DFT results

Calculations on hcp Co in P63/mmc with SevenNet-l3i5 (machine-learned potential) (remark: without LO-TO splitting) yield a highest Γ-point phonon frequency of 235 cm^-1.

With LDA, we obtain for MgO4 in P2/m (remark: doubtful: it relaxed to a cell whose proportions differ from the given one's by over 8%; without LO-TO splitting) a highest Γ-point phonon frequency of 1464 cm^-1.

With PBEsol, we obtain for the vanadium manganese cobalt germanide V$_2$Mn$_3$CoGe$_2$ in No. 160 (remark: without LO-TO splitting) a highest Γ-point phonon frequency of 322 cm^-1.

With MACE-MPA-0 (machine-learned potential), we obtain for PdNi$_6$ intermetallic in No. 166 (remark: without LO-TO splitting) a highest Γ-point phonon frequency of 273 cm^-1.